Task: estimate the r²SCAN result for Rb2FeSe2 (Ibam, #72) (remark: doubtful).
Answer: electron band mass 2.14 m_0